First-principles data

Al3N2As (P3m1) / SevenNet-l3i5 (machine-learned potential) (remark: doubtful: it relaxed to a cell whose proportions differ from the given one's by over 8%) / atomic volume: 13 Å³/atom
HfV3O8 (C2/m) / PBE / DOS within ~0.4 eV of EF: 0.522 states/eV per atom / spin polarisation near the Fermi level: 93.63 % / highest spin moment of any atom: 1.047 Bohr magnetons
MnZrO3 (R-3) / PBE / highest spin moment of any atom: 4.426 Bohr magnetons
SnPtS2Se2 (C2/m) / r2SCAN+rVV10 / average Sn-site bond length (6 nearest neighbors): 2.636 angstrom
HfTaNbN3 (Imm2) / optB88-vdW / DOS within ~0.2 eV of EF: 0.325 states/eV per atom
Pb2TiMnO6 (Fm-3m) / HSE06 (remark: not the ground state) / total magnetic moment per atom: 0.3 μB per atom
BiSb (bismuth antimonide) (P63mc) / MS2 / atomic volume: 40 Å³/atom
CsTlTiH6 (P3m1) / PBEsol / formation energy: 0.0 eV per atom
InAlS3 (P63/mmc), +1% uniaxial strain along [11-20] / GW (G0W0 from PBE) / calculated minimum direct band gap: 2.213 eV
Ce3ZrO8 (C2/m), at 10 GPa / r2SCAN / atomic volume: 12 Å³/atom
ordered MgS0.6Se0.4 (R3m) / PBE / hole eff. mass (directional harmonic avg.): 0.745 m_e
CoZnOS (P3m1) / SCAN / highest spin moment of any atom: 2.618 Bohr magnetons
GeSe2, sheet / PBEsol / average nearest-neighbor distance ⟨dNN⟩: 2.553 angstrom / out-of-plane distance between the outermost atoms: 3.026 angstrom / lattice constant a: 3.563 angstrom / average Ge-site bond length (6 nearest neighbors): 2.553 angstrom
ZrTiN2O (Cc), -3% biaxial strain in the (001) plane / r2SCAN / calculated bandgap energy: 2.0 eV
NbMoS4, atomically thin sheet / r2SCAN+SOC / calculated bandgap energy: 0.0 eV
Cs2PbSnBr2Cl4 (I4/mmm) / r2SCAN / lattice constant a: 7.942 angstrom / c: 11.79 angstrom / density: 3.988 g cm⁻³ / average nearest-neighbor distance ⟨dNN⟩: 3.051 angstrom
ordered GaP0.2As0.4Sb0.4 (R3m) / LDA / atomic volume: 24 Å³/atom
ordered Cd0.75Hg0.25Se0.5Te0.5 (Pmm2), biaxially strained by -1% in the (001) plane / LDA / distance from Te to its farthest first-shell neighbor: 2.769 angstrom / strain perpendicular to the (001) plane: 1.510 %
BaSi (barium monosilicide) (Cmcm), biaxially strained by -3% in the (001) plane / PBEsol / calculated bandgap energy: 0.0 eV
ScGe2SbTe5 (P3m1) / vdW-DF2 (remark: doubtful: it includes the strain energy of another functional's geometry) / formation energy: -0.3 eV per atom
Ba2PbSnO6 (P4/mmm) / MACE-MPA-0 (machine-learned potential) (remark: without LO-TO splitting) / top zone-centre optical mode: 608 cm^-1
TiOCl (titanium(III) oxide chloride), atomically thin sheet / AM05 / E_vac − EF: 5.0 eV
Rh4SiAs (R-3m) / PBE / calculated bandgap energy: 0.0 eV
ordered W0.5Mo0.5Te2, atomically thin sheet / MACE-MPA-0 (machine-learned potential) / lowest optical phonon frequency at Γ (imaginary shown as negative): 67.51 cm^-1